First-principles data

1. Fe(SeO3)F (P21/c, No. 14): r2SCAN+U electron mass 35° off the a-axis 24 m0